Calculated properties

Within SCAN, rhombohedral Au1 In1 O2 in #166 (-2% axial strain in the [112̄0] direction) is found to have a density of states within about 0.2 eV of the Fermi level of 0.102 states/eV per atom. tetragonal Co1 Fe1 Ni1 Pd1 in #99 was studied in DFT-PBE, where its density of states within about 0.2 eV of the Fermi level equals 0.941 states/eV per atom, its spin polarisation near the Fermi level equals -69.07 % and its largest spin moment on one atom equals 2.784 μB. Within DFT-PBEsol, hexagonal Ge1 Pt2 in #194 is found to have a density of states within about 0.2 eV of the Fermi level of 0.552 states/eV per atom. rhombohedral Fe1 Ir2 Ni1 Ti4 in #166 was studied in DFT-PBE, where its density of states within about 0.2 eV of the Fermi level equals 0.794 states/eV per atom, its spin polarisation near the Fermi level equals 17.57 % and its largest spin moment on one atom equals 1.321 μB.